Crystal, System, Method, Remark, Preferred charge state in the p-type limit (Fermi level at the GaN VBM) [e], "q(EF = E_CBM), GaN [e]"
N vacancy near the Si3N4/polar-GaN interfaces, "3.3 Å inside GaN from its N-polar (000-1) interface with Si3N4 (interface 2), bonded to 4 Ga", HISS, one site in one model; shallow levels aren't counted, 3, -1
Ga dangling bond (backed by three N) with Si in place of the Ga near the interface of Al2SiO5 on GaN(0001), "in the GaN, 0.8 Å away from interface 1 with Al2SiO5, gallium face (0001)", HISS, one site in one model; shallow levels aren't counted, 2, 0.00
O-vacancy defect near the interface between SiO2 and GaN(1-100), "layer: amorphous SiO2, distance from interface 2: 4.3 Å, bonded atoms: 2 Si", r2SCAN, one site in one model; shallow levels aren't counted, 2, 0.00
N vacancy near the heterointerface of Al0.25Ga0.75N grown pseudomorphically on GaN(0001), "6.1 Å from interface 1 into the Al0.25Ga0.75N facing the Ga-polar (0001) face of GaN, bonded to 1 Al plus 3 Ga", TASK, one site in one model; shallow levels aren't counted, 1, -1